First-principles data

vdW-DF-C09 predicts that Fe4Ir in I4/m has a net magnetic moment μ of 2.19 Bohr magnetons per atom.

LDA gives Mg2TiCd in P4/mmm (remark: not the ground state) a net magnetic moment μ of 0.00 Bohr magnetons per atom.

WC predicts that monoclinic Cl₂HgMn in C2/m has a net magnetic moment μ of 0.00 Bohr magnetons per atom.

r²SCAN-L predicts that rhombohedral FeLa₂O₆Zn in R3̄ (P = 5 GPa) has a net magnetic moment μ of 0.20 Bohr magnetons per atom.

optB88-vdW gives monoclinic Co₂FeNi₅ in P2/m a net magnetic moment μ of 1.10 Bohr magnetons per atom.

r²SCAN predicts that orthorhombic CrPt₄V in Pmmm (-3% [010] uniaxial strain) (remark: doubtful) has a net magnetic moment μ of 0.24 Bohr magnetons per atom.

vdW-DF2 gives cubic IrRu in Pm3̄m a net magnetic moment μ of 0.80 Bohr magnetons per atom.

r²SCAN gives cubic Co₃Si in Pm3̄m (under biaxial strain of -0.75% in the (111) plane) a net magnetic moment μ of 1.10 Bohr magnetons per atom.

PBEsol+SOC gives tetragonal AsFe₅Si in P4/mmm ((001) biaxial strain, ε∥ = -3%, ε⊥ = 0) a net magnetic moment μ of 1.19 Bohr magnetons per atom.

MS-B86bl gives tetragonal F₂MnO₂Sr₂ in I4/mmm (in the unit cell of Sr₂CuO₂F₂) a net magnetic moment μ of 0.43 Bohr magnetons per atom.

GGA-PBEsol gives Ti3PdAg2 in P4/mmm a net magnetic moment μ of 0.06 Bohr magnetons per atom.

AM05 gives Ca3FeCu2O6 in C2/m a net magnetic moment μ of 0.28 Bohr magnetons per atom.